Computed values

| Crystal | Space group | Theory | ΔE(VB1–VB2) [eV] |
|---|---|---|---|
| K2C3O3N3H | Cmcm | r²SCAN | 0.03 |